crystal & system & functional & remark & Si-29 contact hyperfine constant [MHz] & ²⁹Si dipolar hyperfine coupling T (A∥ = a_iso + 2T) [MHz] \\
\hline
diamond cubic elemental silicon & nearest-neighbor O(i)–Au(Si) pair, charge 0, spin 1/2, about Cs symmetry, nucleus: Si with 4 Si at 2.36 Å, 3.83 Å from the atom with the most spin, mean of 2 alike & DD-PBE0 on HSE06 geometries & the isotropic part lacks core polarization & -21.7 & -4.39 \\